DFT results

r²SCAN+rVV10 run on Si₂BP (Cc, No. 9), (101̄)-oriented surface (remark: may be polar) finished: specific surface energy = 1.69 J m-2
r2SCAN run on Mn₄N₃ (manganese nitride) (I4/mmm, No. 139), (100)-oriented surface finished: specific surface energy = 0.85 J m-2
r2SCAN run on Y₂SeS₂ (Immm, No. 71), (010)-oriented surface finished: specific surface energy = 0.49 J m-2
r2SCAN run on Fe5Ni2 (R-3m), (01-18) surface finished: specific surface energy = 2.45 J m-2
r2SCAN run on Rb₆MgBr₈ (rubidium magnesium bromide) (Fm3̄m, No. 225), (110)-oriented surface finished: specific surface energy = 0.20 J m-2
r2SCAN run on CuCdP (F-43m), (110) surface (remark: perhaps lowered by a distortion) finished: specific surface energy = 0.41 J m-2
r2SCAN run on ZnBe₃Se₄ (zinc beryllium selenide) (P4̄3m, No. 215), (100)-oriented surface finished: specific surface energy = 0.78 J m-2
r²SCAN+rVV10 run on Ca₄ZrN₄ (calcium zirconium nitride) (P1̄, No. 2), (100)-oriented surface finished: specific surface energy = 1.30 J m-2
r2SCAN run on NiRh₄Si₂ (nickel rhodium silicide) (R3̄m, No. 166), (011̄5)-oriented surface finished: specific surface energy = 2.05 J m-2
r2SCAN run on ordered ScTe₀.₇₅Se₀.₂₅ (Cmmm, No. 65), (201)-oriented surface finished: specific surface energy = 0.44 J m-2
r2SCAN run on Fe₃Ni₈ intermetallic (C2/m, No. 12), (010)-oriented surface finished: specific surface energy = 2.60 J m-2
r2SCAN run on Ba3LaH8 (Pm-3m), (211) surface finished: specific surface energy = 0.52 J m-2